DFT results

## Zr$_{2}$CrAl$_{3}$ intermetallic (R-3m)
r2SCAN results
magnetic moment: 0.0 μB/atom